Calculated properties

the gas-phase protolysis MnCp2 + PH3 → Mn(PH2)Cp + CpH by ωB97X-D3(BJ) => H-P distance (reacting bond in the second reactant) 1.42 Å, H-P Mayer bond order (reacting bond in the second reactant) 0.98